Simulation summary

CaYB2Se6 (space group R-3) | rSCAN (remark: doubtful: it includes the strain energy of another functional's geometry) | energy of formation -0.93 eV per atom